When a neutral S vacancy (site 1 of 2) in Li3BS3 (space group Pnma) (28-atom cell, from the pure elements) is calculated with PET-OMat-S (machine-learned potential), the formation energy E$_f$ is 3.94 eV.
When neutral vanadium on the tantalum site in VTaN (space group P4/nmm) (pure-element reservoirs, 24-atom supercell) is calculated with DFT (r2SCAN), the formation energy E$_f$ is 0.32 eV.
We ran DFT (r2SCAN) on the neutral V$_{\mathrm{Al}}$ defect (5-fold site) in Al$_4$Sr (space group I4/mmm) (45-atom host supercell, Al-rich regime) (remark: doubtful) and found that its formation energy E$_f$ is 1.18 eV.
We ran rVV10 on the neutral Te$_{\mathrm{i}}$ defect in MoWSTe$_3$ (space group P3m1) (pure-element reservoirs, 24-atom supercell) and found that its formation energy E$_f$ is 4.16 eV.
We ran MACE-MPA-0 (machine-learned potential) on the neutral V$_{\mathrm{Mn}}$ defect in half-Heusler PtMnSb (pure-element reservoirs, 24-atom supercell) and found that its formation energy E$_f$ is 0.77 eV.
When the neutral V$_{\mathrm{C}}$ defect (next to 1 Mo, 3 Ta and 2 W) in MoWTa$_2$C$_4$ (space group Amm2) (pure-element reservoirs, 24-atom supercell) is calculated with DFT (PBE) (remark: doubtful: it includes the strain energy of another functional's geometry), the formation energy E$_f$ is 1.35 eV.
We ran MACE-MPA-0+D3(BJ) (machine-learned potential) on the neutral V$_{\mathrm{Zn}}$ defect (site 3 of 5) in Zn$_5$CaO$_6$ (space group P3m1) (pure-element reservoirs, 36-atom supercell) and found that its formation energy E$_f$ is 4.81 eV.
We ran PBE+D3(BJ) on the neutral S$_{\mathrm{Pt}}$ defect in platinum disulfide (space group P$\bar{3}$m1) (27-atom host supercell, S-rich regime) and found that its formation energy E$_f$ is 0.62 eV.
We ran DFT (PBEsol) on a neutral Ag vacancy (site 1 of 4) in Ag4SeTe (space group Pc) (24-atom cell, from the pure elements) and found that its formation energy E$_f$ is 0.23 eV.
When the neutral V$_{\mathrm{Hg}}$ defect in SnHgCO (space group R3m) (pure-element reservoirs, 64-atom supercell) is calculated with r2SCAN+D3(BJ) (remark: doubtful: it includes the strain energy of another functional's geometry), the formation energy E$_f$ is 2.46 eV.
When the neutral Cu$_{\mathrm{i}}$ defect in potassium bismuth sulfide (space group R$\bar{3}$m) (pure-element reservoirs, 28-atom supercell) is calculated with PET-OMat-S (machine-learned potential), the formation energy E$_f$ is 1.14 eV.
We ran DFT (r2SCAN) on the neutral V$_{\mathrm{Sb}}$ defect in aluminum antimonide (54-atom host supercell, Sb-rich regime) (remark: doubtful: it includes the strain energy of another functional's geometry) and found that its formation energy E$_f$ is 3.91 eV.
When the neutral V$_{\mathrm{Se}}$ defect in PdSbSe (space group P2$_1$3) (pure-element reservoirs, 24-atom supercell) is calculated with PET-OMat-S (machine-learned potential), the formation energy E$_f$ is 1.45 eV.
We ran DFT (PBEsol) on the neutral V$_{\mathrm{P}}$ defect in CuPt-ordered GaP$_{0.5}$As$_{0.5}$ (space group R3m) (pure-element reservoirs, 28-atom supercell) and found that its formation energy E$_f$ is 3.44 eV.
When a neutral Hf-on-W antisite in HfWN (space group P31m) (27-atom cell, from the pure elements) is calculated with rev-vdW-DF2 (remark: doubtful: it includes the strain energy of another functional's geometry), the formation energy E$_f$ is -1.47 eV.
We ran PBE+D3(BJ) on neutral tellurium on the sulfur site (site 1 of 2) in Ga4TeSeS2 (space group P3m1) (relative to the pure elements, supercell of 32 atoms) and found that its formation energy E$_f$ is 0.85 eV.
We ran DFT (r2SCAN) on the neutral Al$_{\mathrm{In}}$ defect in AlInAsSb (space group R3m) (pure-element reservoirs, 28-atom supercell) (remark: doubtful: it includes the strain energy of another functional's geometry) and found that its formation energy E$_f$ is -0.22 eV.
We ran DFT (r2SCAN) on the neutral V$_{\mathrm{In}}$ defect (next to 3 As and 1 Sb) in In$_4$PAs$_2$Sb (space group P3m1) (pure-element reservoirs, 32-atom supercell) (remark: doubtful) and found that its formation energy E$_f$ is 3.10 eV.
We ran DFT (r2SCAN) on a neutral Pb-on-Sb antisite in PbSb2O3S3 (space group Cm) (27-atom cell, from the pure elements) and found that its formation energy E$_f$ is 2.20 eV.
When the neutral Fe$_{\mathrm{Os}}$ defect in Ni$_6$FeOs (space group C2/m) (pure-element reservoirs, 32-atom supercell) is calculated with PET-OMat-S (machine-learned potential), the formation energy E$_f$ is -0.84 eV.
When the neutral V$_{\mathrm{Mg}}$ defect (site 6 of 6) in ordered Mg$_3$Sb$_{0.5}$As$_{1.5}$ (space group Cm) (pure-element reservoirs, 30-atom supercell) is calculated with DFT (PBE), the formation energy E$_f$ is 1.97 eV.
We ran DFT (r2SCAN) on a neutral Sb-on-Te antisite (site 2 of 2) in Sb2OTe2 (space group C2/m) (30-atom cell, from the pure elements) (remark: doubtful: it includes the strain energy of another functional's geometry) and found that its formation energy E$_f$ is 0.81 eV.
When the neutral V$_{\mathrm{Ta}}$ defect in ordered Ta$_{0.25}$Nb$_{0.75}$C (space group P$\bar{6}$m2) (pure-element reservoirs, 32-atom supercell) is calculated with RPBE (remark: doubtful: it includes the strain energy of another functional's geometry), the formation energy E$_f$ is 4.22 eV.
When the neutral V$_{\mathrm{Ti}}$ defect in PtTi$_2$Ba$_4$O$_{10}$ (space group Cmce) (pure-element reservoirs, 34-atom supercell) is calculated with SevenNet-l3i5+D3(BJ) (machine-learned potential), the formation energy E$_f$ is 12.56 eV.